{"compound": "amorphous InGaZnO4 quenched at 3 K/ps", "system": "O atom (bonded to 2 In and 1 Ga at 1.84 to 2.17 Å), defect-free, quenched sample 1", "method": "HSE06 on r2SCAN geometries", "remark": "such values missed their lab check; a learned potential made the glass", "C_Q(¹⁷O) [MHz]": 5.45}